Computed values

Nb2TaMo6 in #12, -4.5% strain along [100], no Poisson relaxation by MS2 → computed electronic band gap 0.00 eV